Fe8Rh3Pd2Ni3 in Amm2 | GGA-PBEsol | volumetric mass density 9.800 g/cc | average nearest-neighbor distance 2.525 Å | lattice parameter a 2.606 Å | unit-cell parameter b 5.199 Å | cell parameter along the c axis 28.62 Å | average distance from the Pd site to its 12 nearest neighbors 2.606 Å
Cu2ZnGeTe4 in Ama2 | r²SCAN | E_form -0.18 eV per atom